Pd₂LaBaO₄ (1 0 3) (P4/mmm, #123) / r²SCAN / surface energy σ: 0.9 J/m2
Pd2B2O5 (Pmma), (100) surface / r²SCAN (remark: perhaps lowered by a distortion) / surface energy σ: 0.9 J/m2
Sb₂OSe₂ (1 0 0) (C2/m, #12) / r2SCAN+rVV10 / surface energy σ: 0.2 J/m2
Sc4Ga4Ti7GeNb4Sb4O48 (Cm), (110) surface / r²SCAN / surface energy σ: 1.1 J/m2
Ga₃OBr₅ (1 1 1) (P1̄, #2) / r2SCAN+rVV10 / surface energy σ: 0.2 J/m2
Ba2YBiO6 (C2/m), (11-2) surface / r²SCAN / surface energy σ: 1.1 J/m2
A15 IrMo₃ (3 1 0) / r²SCAN / surface energy σ: 3.0 J/m2
Cu2SiTe3 (Pnma), (010) surface / r²SCAN / surface energy σ: 0.2 J/m2
Ga2BP3N8 (R3), (11-20) surface / r²SCAN / surface energy σ: 1.9 J/m2
SnCo₂Zr₂Te (1 0 0) (I4̄2d, #122), ISPIN = 1 / r2SCAN+rVV10 / surface energy σ: 2.2 J/m2
SnTi₂O₆ (1 0 1) (C2/m, #12) / r²SCAN / surface energy σ: 0.9 J/m2
InPd₂Sb (2 0 1) (P4/mmm, #123) / PBEsol / surface energy σ: 0.7 J/m2
TaHf₂GaO₈ (0 0 1) (I4̄2m, #121) / r²SCAN / surface energy σ: 1.2 J/m2
Cu₃K₂Se₃ (0 1 0) (Cmc2₁, #36) / r2SCAN+rVV10 / surface energy σ: 0.3 J/m2
CuBe (Pm-3m), (100) surface / PBEsol / surface energy σ: 2.2 J/m2
NiPSe (1 0 0) (Pbcn, #60), ISPIN = 1 / r2SCAN+rVV10 / surface energy σ: 0.3 J/m2
Ti4GeB4N (P63/mmc), (10-17) surface / r²SCAN / surface energy σ: 2.5 J/m2
V2BeSi3 (C2221), (011) surface / r²SCAN / surface energy σ: 2.4 J/m2
SnAuPt₂Sc₃Sb₂ (101̄4) (P3m1, #156) / r²SCAN (remark: may be polar) / surface energy σ: 1.4 J/m2
rhombohedral BaTiO3 (R3m), (12-32) surface / r²SCAN / surface energy σ: 1.1 J/m2
Al₂Ca₃N₄ (1 0 0) (C2/c, #15) / r²SCAN / surface energy σ: 1.1 J/m2
CdRb₂GeS₄ (0 1 2) (Pca2₁, #29) / r2SCAN+rVV10 / surface energy σ: 0.4 J/m2
CuAl2-type NiTa₂ (3 0 1), ISPIN = 1 / r²SCAN / surface energy σ: 3.1 J/m2
K₂CsAs (1 0 0) (Fm3̄m, #225) / r2SCAN+rVV10 (remark: may be polar) / surface energy σ: 0.6 J/m2
Ca3Sc2Ta2Mo3O20 (C2/c), (010) surface / r²SCAN / surface energy σ: 0.5 J/m2
thallous sulfide (Tl₂S) (P3̄m1, #164), (101̄3) slab / r2SCAN+rVV10 (remark: perhaps lowered by a distortion) / surface energy σ: 0.3 J/m2
CuC₂H₆SeCl (1 0 0) (P2₁/c, #14) / r2SCAN+rVV10 / surface energy σ: 0.1 J/m2
Cd₂MgAs₂ (0001) (P3̄m1, #164) / r2SCAN+rVV10 / surface energy σ: 0.7 J/m2
Ge₂SeS (101̄4) (R3m, #160) / r2SCAN+rVV10 / surface energy σ: 0.4 J/m2
AlAuLi₂Sb₂ (1 0 2) (I4̄2d, #122) / r²SCAN / surface energy σ: 0.4 J/m2
BF₆P (0 2 1) (P2₁2₁2₁, #19) / r2SCAN+rVV10 (remark: perhaps lowered by a distortion) / surface energy σ: 0.1 J/m2
TaCrN₂ (112̄0) (P6₃/mmc, #194) / PBEsol / surface energy σ: 2.6 J/m2